r²SCAN predicts that a Zn atom (bonded to 5 O; to 4 O without the defect; 3.79 Å from the defect) at an O vacancy with one H 2.7 Å away (charge -1; as H on metal; the missing O was bonded to 1 In, 1 Ga and 1 Zn; the metals nearest to the vacant site are Zn at 1.8 Å, In at 1.8 Å, In at 2.8 Å, In at 2.9 Å and Ga at 3.1 Å) in amorphous phase of In-Ga-Zn-O with 4:2:3 cation stoichiometry (remark: not checked against measurements; a learned potential made the glass; metals trap two of the electrons, and in HSE06 such forms are almost never as stable as charge +1; without the cell's charged background, about 0.2 eV higher per unit of positive charge; with the core hole its sign may differ) has an initial-state Zn 1s binding-energy shift (relative to its element's mean in the defect-free film) of -0.14 eV and an initial-state Zn 1s binding-energy shift (relative to the same atom without the defect) of -0.45 eV.